DFT results

| Compound | Space group | System | Theory | Remark | Result |
|---|---|---|---|---|---|
| orthorhombic TiAl<sub>2</sub> | Cmmm, No. 65 | nearest-neighbor V<sub>Ti</sub>–C<sub>i</sub> pair, with b the longer of the a and b axes | PBEsol | not checked against measurements | defect formation energy relative to the lowest-energy C site at the Al-rich limit where a native defect becomes spontaneous 0.66 eV; defect formation energy relative to the lowest-energy C site at the Ti-rich limit where a native defect becomes spontaneous 2.12 eV; relative formation energy of C (most stable site = 0) at chemical potentials midway between the two limits 1.39 eV |
| orthorhombic AlCu<sub>3</sub> | Pmmn, No. 59 | nearest-neighbor V<sub>Al</sub>–C<sub>i</sub> pair, with b the longer of the a and b axes | r²SCAN | not checked against measurements; a lower pair with a displaced host atom isn't counted; only metastable, as the same atoms are lower as a pair | defect formation energy relative to the lowest-energy C site at the Cu-rich limit where a native defect becomes spontaneous 1.18 eV; defect formation energy relative to the lowest-energy C site at the Al-rich limit where a native defect becomes spontaneous 1.74 eV; relative formation energy of C (most stable site = 0) at chemical potentials midway between the two limits 1.46 eV |
| Zr3Al | Pm-3m | interstitial C next to a vacancy of Al | PBEsol | not checked against measurements; probably only metastable against splitting into two defects | defect formation energy relative to the lowest-energy C site at the Zr-rich limit where a native defect becomes spontaneous 2.22 eV; defect formation energy relative to the lowest-energy C site at the Al-rich limit where a native defect becomes spontaneous 3.52 eV; relative formation energy of C (most stable site = 0) at chemical potentials midway between the two limits 2.87 eV |